DFT results

HfIn2O5 [Cmcm, no. 63]; r2SCAN; modulus of rigidity: 55 GPa; Young modulus: 148 GPa
Fe4CoSi [P4/mmm]; r2SCAN; lowest E_f (antisite pair): -0.05 eV
CdSr8Ba23O32 [P4/mmm, no. 123]; r²SCAN0; ΔHf: -2.71 eV/atom
Au2Ca5 [C2/c, no. 15], (312) face; r2SCAN; E_surf: 0.62 J/m²
Nb18VGa11 [C2], dilute V solute; PBEsol (remark: with the V on Nb); dissolution energy of the dopant: 0.16 eV; enthalpy of solution of the dopant at saturation: 0.33 eV; dopant relaxation volume: -3.7 Å3; binding energy of the impurity-vacancy pair: 0.14 eV
ZnHg2Se3 [Cc, no. 9], (33-1) face; r²SCAN+rVV10; E_surf: 0.38 J/m²
Ti2SiB [P63/mmc, no. 194]; r2SCAN; ΔHf: -0.53 eV/atom
ScSbO4 [Cmmm, no. 65]; derived from HSE06, and from the study of doping limits (r²SCAN, against HSE06's band edges); doping-limit window width: 1.87 eV
Os2ThGe2 [I4/mmm, no. 139], (001) face; PBEsol; electron work function: 2.96 eV
Zr5Sb3N [P63/mcm, no. 193], (10-10) face; r2SCAN; electron work function: 4.17 eV
MoP2 [Cmc21, no. 36], (010) face; r2SCAN; E_surf: 1.38 J/m²
AgSCN [R3m, no. 160]; r2SCAN; magnetic moment per atom: 0.00 μB/atom
cubic Laves phase Mo2Zr, (311) face; the study of adsorption in HSE06 (starting from r²SCAN's structures); H adsorption energy (HSE06): -1.08 eV; Cl adsorption energy (HSE06): -2.75 eV; HSE06 adsorption energy of H relative to that of Cl: 1.67 eV
YCrB4 [Pbam]; r2SCAN; bulk elastic modulus: 203 GPa
Os3Cr [P63/mmc, no. 194]; r2SCAN; ΔHf: 0.06 eV/atom
Hf4AgCa23O32 [P2/m, no. 10]; HSE06; calculated VBM–CBM gap: 1.35 eV